Computed values

[rev-vdW-DF2] VBiCl (No. 156): enthalpy of formation = -0.42 eV/atom
[DFT-LDA] ZrTiSe₄ (No. 115): enthalpy of formation = -0.98 eV/atom
[vdW-DF-C09] FeCo3PtNi3 (P-4m2) (remark: doubtful: it includes the strain energy of another functional's geometry): enthalpy of formation = -0.03 eV/atom
[DFT (PBEsol)] LiRhCuBi (No. 216): enthalpy of formation = -0.07 eV/atom